Task: estimate the HSE06 ΔSCF on r2SCAN+rVV10 geometries result for a surface Hf atom (bonded to 3 O and 4 F, and to S of the adsorbate; 2.1 Å below the adsorbate-free surface's top heavy atom) beside intact adsorbed EtSH on fluorinated m-HfO2(-111) at a coverage of 18.3 F atoms nm⁻² (adsorbate coverage of 0.76 per nm²) (remark: its lab check passed, but had no case like this; the surface is metastable, as it has a lower form; its calibration, in a metal, may not carry over; a bond of the surface opens; less sure for a transition metal in a compound).
Answer: Hf 4f7/2 core ionization energy (relative to the vacuum level of the surface with no adsorbate, calibrated using one experimental peak) 24.78 eV